DFT results

Formula & Space group & System & Theory & Remark & Result \\
\hline
RuSi & Pm$\bar{3}$m, no. 221 & point defect $\mathrm{Ca_{Ru}}$, rich limits from the elemental reference phases or the onset of spontaneous vacancy formation, neglecting secondary compound phases & PBEsol on r2SCAN geometries & not checked against measurements; may not be converged with the cell's size & solution energy (Ru-rich, Ca from bulk Ca) 3.53 eV; solution energy (Si-rich, Ca from bulk Ca) 2.61 eV \\
shorted MIM structure with ruthenium-terminated RuAl(001) plates and a (001)-oriented P4mm PbTiO$_{3}$ insulator & - & N = 16 cation planes, terminations TiO$_{2}$ (bottom) and PbO (top), RuAl electrodes, CsCl structure, in-plane lattice set by the film, sharp interfaces, single domain, P away from the top interface & TASK on r2SCAN+rVV10 geometries & the same calculation in HSE06 missed its lab check; the electrode is strained by up to 8.0%; carriers spilled into the film in r2SCAN+rVV10, so barriers and fields reflect a pinned band edge, not the interface & electron barrier (interface that the polarization points away from) 0.40 eV; electron barrier (interface that the polarization points toward) -0.23 eV; hole barrier (interface that the polarization points away from) 2.13 eV; hole barrier (interface that the polarization points toward) 2.75 eV \\
ordered Hf$_{0.5}$Zr$_{0.5}$O$_{2}$ & Pc, no. 7 & $\mathrm{Sr_{Hf}}$-$\mathrm{Sr_{Hf}}$, polar orthorhombic phase, Hf and Zr in alternate (001) planes, charge -1, spin 1/2, about C1 symmetry, nucleus: Sr with 8 O at 2.34 to 3.08 Å, part of the defect, 3.51 Å from the atom with the most spin & HSE06 & this charge is never the stable one & quadrupole coupling eQVzz/h of ⁸⁷Sr 77.7 MHz; field-gradient asymmetry η 0.86; net spin on the atom (in its Voronoi cell) 0.000 electrons \\
gas-phase dissociative electron attachment e⁻ + VEt3(OH) → VEt3⁻ (rearranged) + OH & - & - & B2GP-PLYP-D3(BJ)//ωB97X-D3(BJ) & not checked against measurements & thermochemical threshold energy at 0 K 3.75 eV \\
the Si vacancy on Mo/Si-terminated C11b MoSi2(103) & - & ideal cut & r2SCAN + transition-state theory with r2SCAN vibrations & this method missed its lab check on pure metals' adatoms; may include the magnetism of the slab's underside; uses lower magnetic states in which it wasn't relaxed; this ideal face wouldn't be stable in equilibrium & log10 of the defect's own diffusion coefficient in cm²/s at 300 °C (across [010]) -17.0 \\
Fe-on-Ga substitution near the Si$_{3}$N$_{4}$/polar GaN interfaces & - & at a depth of 3.2 Å in GaN, measured from interface 1 between its Ga face (0001) and Si$_{3}$N$_{4}$ & HISS & one site in one model; shallow levels aren't counted & stable charge with the Fermi level at the VBM of GaN 0.00 e; stable charge with the Fermi level at the CBM of GaN -1 e \\
amorphous In-Ga oxide (In:Ga = 1:2) & - & O atom (bonded to 2 In and 1 Ga; 2.95 Å from the defect) at interstitial H (charge +1; as a hydroxyl; nearest metals Ga at 2.3 Å, Ga at 2.4 Å, In at 2.8 Å, Ga at 3.0 Å and Ga at 3.0 Å) & r²SCAN & such values missed their lab check; a learned potential made the glass & quadrupole coupling C_Q of ¹⁷O -4.48 MHz; field-gradient asymmetry η 0.89 \\
CHCHCCC* → C$_{2}$H$_{2}$* + CCC* on Co/Si-terminated CoSi$_{2}$(110) & - & - & rev-vdW-DF2 & not checked against measurements & reaction energy (each species adsorbed separately) 1.10 eV \\
hydroxylated monoclinic ZrO2(-111), with 4.5 bridging OH per nm² & - & C atom (bonded to H, 2 C and Hf; C-C 1.46 Å, C-Hf 2.42 Å) of intact adsorbed HfCp2Cl2, coverage 0.75 per nm² & r2SCAN ΔSCF on r2SCAN+rVV10 geometries & its lab check passed, but had no case like this; partly dissociated, with a bond stretched by over 18%; at best metastable, as a reacted form is lower; a bond of the surface opens & core-level C 1s binding energy (from the vacuum level of the adsorbate-free surface, calibrated to one measured line) 288.12 eV \\
α-AlF3(01-12) at its sixfold site & - & reaction Al(CF3COO)3* → Al vacancy + Al(CF3COO)3(g) at a top Al atom (originally bonded to 6 F), 1.92 nm² cell & ωB97M-V//r2SCAN+rVV10 & not checked against measurements; a state may be metastable & desorption energy of the etch product 5.88 eV \\
Si0.5Ge0.5(100)-(2×1), with one Cl on each dimer atom & - & one impact of a neutral 25 eV Kr atom, incident along the normal, aimed at a point 0.1 Å from the highest Si atom, on a line that passes 0.64 Å from Cl 1.9 Å above the top and 0.10 Å from Si at the top, slab at 0 K, depths below the host's highest atom, negative above it & r2SCAN molecular dynamics & one trajectory, not a mean & gain in potential energy (at 1.3 fs) -0.02 eV; gain in potential energy (at 9.8 fs) 0.06 eV; gain in potential energy (at 18.5 fs) 0.93 eV; gain in potential energy (at 27.5 fs) 5.20 eV; gain in potential energy (at 33.7 fs) 8.34 eV; gain in potential energy (at 40.4 fs) 6.89 eV \\
molybdenite (MoS$_{2}$) & P6$_{3}$/mmc, no. 194 & $\mathrm{O_{S}}$-$\mathrm{Cl_{S}}$, 2H polytype, at the measured lattice, charge +1, C3v symmetry, local vibrational mode: the highest of 3 & HSE06 & - & harmonic wavenumber 542 cm-1 \\
cubic Sc2O3 & Ia-3 & interstitial Ni & DD-RSH-CAM & - & distance from the Ni atom to its nearest neighbour, O (charge +4) 1.92 Å; distance from the Ni atom to its nearest neighbour, O (charge +3) 1.92 Å; distance from the Ni atom to its nearest neighbour, O (charge +2) 2.07 Å; distance from the Ni atom to its nearest neighbour, O (charge +1) 2.11 Å; distance from the Ni atom to its nearest neighbour, O (charge 0) 1.88 Å \\
pristine (10$\bar{1}$0)-oriented slab of wurtzite-phase ZnO & - & surface Zn atom (bonded to 3 O, and to C of the adsorbate; 0.3 Å above the adsorbate-free surface's top heavy atom) beside the adsorbed product of the step AlMe2(OiPr) → AlMe(OiPr)* + Me*, θ = 0.75 nm⁻² & r2SCAN+rVV10 & the product may have lower forms & shortest bond length Zn-O 2.03 Å; longest bond length Zn-O 2.12 Å; bond length Zn-C (to the adsorbate) 1.96 Å \\
W in place of one Si atom 2.8 Å below the Si/Ti-terminated C54-TiSi2(131) surface & - & axes a < b < c & rev-vdW-DF2 & - & height of W above the clean surface's top atoms -2.98 Å; displacement of W from the lattice site 0.26 Å; distance from W to the nearest Si 2.59 Å; distance from W to the nearest Ti 2.60 Å; Bader charge of W -0.30 e; largest displacement of a host atom 0.19 Å \\
RuCp2 adsorbed on Ru(10-15) precovered with 1.8 (Cp) per nm² & - & cell cross-section 1.69 nm^2 & optB88-vdW//rev-vdW-DF2 & the same calculation in rev-vdW-DF2 missed its lab check on clean surfaces; an adsorbate's ring lies on the surface, and has nearly left its metal & adsorption energy (negative if bound) -2.47 eV \\
H$_{2}$O adsorbed on C$_{6}$H$_{6}$-precovered Mo(321) with 1.2 C$_{6}$H$_{6}$ per nm² & - & cell cross-section 1.67 nm^2 & optB88-vdW//rev-vdW-DF2 & the same calculation in rev-vdW-DF2 missed its lab check on clean surfaces & adsorption energy (negative if bound) -0.93 eV \\
step Ir(1,5-COD)(Cp)* ⟶ Ir(cyclo[CCHCHCHCH])(1,5-COD)* + H* on the (211) surface of Ir & - & cod: 1,5-cyclooctadiene & harmonic transition-state theory on optB88-vdW//rev-vdW-DF2 & the same calculation in rev-vdW-DF2 missed its lab check on barriers; an adsorbate's ring lies on the surface, and has nearly left its metal; the barrier may be far too high, as the path may not begin at the reactant's lowest pose; DFT didn't follow the whole path & log10 of the forward rate constant in s⁻¹ (200 °C) 0.2; log10 of the forward rate constant in s⁻¹ (300 °C) 2.3; log10 of the forward rate constant in s⁻¹ (400 °C) 3.8; log10 of the backward rate constant in s⁻¹ (300 °C, per site at unit coverages) -10.7 \\
hydroxylated α-cristobalite SiO$_{2}$(101) (single silanols, 4.9 OH/nm²) & - & reaction O-AlMe2* + MeOH → O-AlMe(OMe)* + CH4 (co-reactant's ligand exchange; following O-H* + AlMe3 → O-AlMe2* + CH4; the grafted Al is bonded to one O and one OH of the surface), slab area 1.63 nm² per cell & transition-state theory on rev-vdW-DF2//r2SCAN+rVV10 & r2SCAN+rVV10 missed its lab check on barriers & log10 of the rate constant of crossing the barrier in s⁻¹ (from the adsorbed state, 100 °C) 3.3; log10 of the rate constant of crossing the barrier in s⁻¹ (from the adsorbed state, 200 °C) 5.2; log10 of the rate constant of crossing the barrier in s⁻¹ (from the adsorbed state, 300 °C) 6.4; log10 of the rate constant of crossing the barrier in s⁻¹ (from the adsorbed state, 400 °C) 7.2 \\
aqueous cleavage of the Si-O bond of SiF-O at a corner of the cage Si4O6, whose other corners bear H (a cluster model of SiO2) by water (helped by H3PO4) & - & plus 3 explicit H2O, etchant conc. 1 M, proceeding associatively & ωB97M-V/C-PCM//B3LYP-D4 & this method missed its lab check & Gibbs energy of the reactant complex relative to the separated reactants (25 °C) 23.9 kJ/mol; Gibbs energy of the first transition state relative to the separated reactants (Si-O forms, 25 °C) 41.0 kJ/mol; Gibbs energy of the first intermediate relative to the separated reactants (adduct, 25 °C) 29.2 kJ/mol; Gibbs energy of the second transition state relative to the separated reactants (2 H transfers, 25 °C) 51.6 kJ/mol; Gibbs energy of the second intermediate relative to the separated reactants (adduct, 25 °C) 32.2 kJ/mol; Gibbs energy of the third transition state relative to the separated reactants (Si-O breaks and H transfer, 25 °C) 35.2 kJ/mol \\
MoN & Pnma, no. 62 & Br trapped at a vacancy of N & r2SCAN+rVV10 on rescaled r2SCAN geometries & not checked against measurements; the small cell strains the interstitial, raising its energy & log10 of the vacancies per host atom needed to trap half of the Br (100 °C) -56.5; log10 of the vacancies per host atom needed to trap half of the Br (400 °C) -31.3; log10 of the vacancies per host atom needed to trap half of the Br (800 °C) -19.6 \\
polar Pca2₁ HfO$_{2}$ containing Y on 12.5% of cation sites together with compensating O-site vacancies on 3.12% of O sites & - & -2% biaxially strained (001) film, disorder represented by a single Hf$_{28}$Y$_{4}$O$_{62}$ SQS, concerted polarization flip, polar and spacer layers exchanging roles & r2SCAN+rVV10 & this method missed its lab check; includes an atom's hop to another site; real films switch at far lower fields & intrinsic coercive field from the path's steepest slope (forward) 11.8 MV/cm; intrinsic coercive field from the path's steepest slope (backward) 4.1 MV/cm \\
NiSi(010) surface step CH$_{2}$C(CH$_{2}$)NH(ad) → CH$_{2}$C(CH$_{2}$)N(ad) + H(ad) (Ni/Si-terminated, cell edges b < a < c) & - & - & RPBE//rev-vdW-DF2 & not checked against measurements & reaction energy (each species adsorbed separately) 0.12 eV \\
aqueous oxidation of the SiHF-Si back bond at an edge site of an H-capped Si10 cluster modelling silicon (100), by peracetic acid with HF & - & 3 additional explicit water molecules, 1 M preassociated etchant, stepwise oxidation & ωB97M-V/SMD//B3LYP-D4 & this method missed its lab check; in ωB97M-V/SMD it lies below a neighboring minimum, so is no barrier from that side & Gibbs energy of the first transition state relative to the separated reactants (Si-O forms and H transfer, 25 °C) 41.9 kJ/mol \\